Simulation summary

Ca2NiRhGe2 (No. 115) | DFT (r2SCAN) | plasma frequency 3.69 eV | √⟨v_F²⟩ 4.23 ×10⁵ m/s | ρ0λ product 16.0 ×10⁻¹⁶ Ω m² | minimum plasma energy ħω_p 2.96 eV | largest intraband plasma frequency 4.00 eV | figure of merit ρλ along the optimal transport axis 13.5 ×10⁻¹⁶ Ω m²
Sr2PdScO6 (No. 14) | DFT (r2SCAN) | number of electrons in occupied 4d states per Pd atom 7.6 | mean energy of the filled palladium 4d states measured from the Fermi level -4.44 eV | number of electrons in occupied 3d states per Sc atom 1.3 | mean energy of the filled scandium 3d states measured from the Fermi level -2.64 eV | number of electrons in occupied 2p states per O atom 5.0 | mean energy of the filled oxygen 2p states measured from the Fermi level -2.03 eV
CdNpVO6 (C2/c) | DFT (r2SCAN) | calculated direct band gap 1.22 eV | calculated band gap including spin-orbit coupling 1.04 eV
TiIrGa2 (No. 63) | DFT (r2SCAN) | average partial charge on titanium by Bader partitioning 1.48 e | average partial charge on iridium by Bader partitioning -1.72 e | average partial charge on gallium by Bader partitioning 0.12 e
Y2MnScS6 (No. 14) | DFT (r2SCAN) | V/N 20 Å³/atom
Cs3Cr2I9 (No. 194) | r²SCAN+U+rVV10 | calculated direct band gap 1.19 eV | calculated band gap including spin-orbit coupling 0.95 eV
Hf3Zn4Al2 (No. 12) | DFT (r2SCAN) | V/N 17 Å³/atom
Li3Pb2US6 (No. 12) | DFT (r2SCAN) | number of electrons in occupied 3p states per S atom 4.7 | S 3p-band center vs. VBM (occupied states) -2.14 eV